Zr4N5 in I4/m, +0.8% biaxial strain in the (001) plane; r2SCAN meta-GGA; strain normal to the (001) plane: -0.624 %